Simulation summary

Calculations on the Sn–F complex (Sn(Ga)–F(i)) in wurtzite gallium nitride (space group P63mc) (charge 0, Cs symmetry) with HSE06 at r²SCAN's lattice yield a mean distance from F to 2 Ga neighbours (for the defect's F) of 2.006 Å.